{"formula": "Ga5NPAs3", "sg": "P1", "case": "P1 order with 45% unlike pairs", "xc": "r2SCAN0", "remark": "doubtful: it includes the strain energy of another functional's geometry", "relative energy vs. the Cm ordering with 42% heteroatomic pairs [meV per atom]": 2.137}